crystal	symmetry	system	lab value	functional	remark	result
monoclinic Ni₂V₂O₇	C2/m, #12	-	-	r2SCAN+rVV10	-	largest spin moment on one atom 1.661 μB
cubic PdAgZn₂	Fm3̄m, #225	(1 1 0) surface, 6.5 Å slab	-	HISS	-	work function 4.59 eV
monoclinic ordered Hf₀.₆Zr₀.₄S₁.₆Te₀.₄	Cm, #8	-	-	rVV10	-	volume 25.2 Å³ per atom
tetragonal Zr₂ZnAl	I4/mmm, #139	(1 0 0) surface, 6.4 Å slab	-	HISS	doubtful: it includes the strain energy of another functional's geometry	surface energy 1.74 J/m²
orthorhombic Co₂Ni₂InSnSb₂	Pmm2, #25	-	-	r2SCAN meta-GGA	-	transverse speed of sound in a polycrystal 2.533 km/s; elastic Debye temperature 328.8 K
monoclinic ordered In₀.₂₅Al₀.₇₅P	Cm, #8	(0 1 0) surface, 9.8 Å slab	-	HSE06 hybrid DFT	-	calculated smallest direct gap 2.646 eV
Nb2Ni	I4/mcm	(101) surface, 11.4 Å film	-	r2SCAN meta-GGA	-	density of states within about 0.2 eV of the Fermi level 1.077 states/eV per atom
monoclinic BaWO₄	C2/c, #15	Ca-for-W substitution, 1 out of 4	-	HSE06 hybrid DFT	-	calculated widest gap near the Fermi level 3.068 eV; calculated gap between filled and empty levels 3.068 eV; net spin moment of the cell 4 μB; largest spin moment on one atom 0.897 μB
beta-InSe	-	Mo-for-In substitution, 1 out of 16	-	rVV10	-	substitution energy 2.53 eV
orthorhombic Sc₂ZrCoCu₂Al₃	Amm2, #38	-	-	r2SCAN meta-GGA	-	lattice constant a 3.998 Å; lattice constant b 11.35 Å; lattice constant c 6.456 Å; density 5.080 g/cm³; mean distance to the nearest neighbour 2.561 Å; shortest distance between two atoms 2.515 Å
monoclinic AuZn₅	P2₁/m, #11	-	-	DFT (PBEsol)	-	density of states within about 0.4 eV of the Fermi level 0.257 states/eV per atom
PuTe2	P4/nmm	-	-	OFR2	-	calculated band gap 0.00 eV
CsCl-type UAs	-	-	UAs (NaCl type, Fm-3m): ordered moment = 2.2 μB (for U, type IA phase, below 63 K)	DFT-LDA	-	density of states within about 0.2 eV of the Fermi level 2.976 states/eV per atom; mean Fermi velocity 1.361 10⁵ m/s; spin polarisation near the Fermi level 75.71 %; largest spin moment on one atom 2.164 μB
monoclinic Ag₄Sb₃AsSe₄	Pm, #6	-	-	DFT-LDA	-	density of states within about 0.4 eV of the Fermi level 0.108 states/eV per atom
cubic BaSrCoVO₆	F4̄3m, #216	-	-	PET-OMat-S (machine-learned potential)	-	shear modulus (Hill average) 87.12 GPa; Young's modulus (Hill average) 201.5 GPa; highest zone-centre vibration of the computed cell 659.0 cm⁻¹; Poisson's ratio (Hill average) 0.156; longitudinal speed of sound in a polycrystal 5.969 km/s; transverse speed of sound in a polycrystal 3.809 km/s
monoclinic YHOS	P2₁/m, #11	(0 1 0) surface, 5.8 Å slab	-	HISS	-	calculated band gap 4.06 eV